Calculated properties

r2SCAN with HSE06 band edges predicts that Mg on Sc's site in Sc2Se3 in Fddd (site 16g at 0.12 0.12 0.38, in the growth that favours it most) has an energy of defect formation with the Fermi level at the gap centre of 0.19 eV.
r2SCAN with HSE06 band edges predicts that Ba substituting for Cs (Ba_Cs) in Cs3B6H12Se4Br in No. 186 (in equilibrium with the competing phases the host would decompose into) has an energy of defect formation with the Fermi level at the gap centre of 2.08 eV.